First-principles data

Q: What does rVV10 give for Se substituting for Cl (site 2 of 2) in InClBr2 (space group P1) (1 in 8)?
A: The ΔE_sub is 2.31 eV.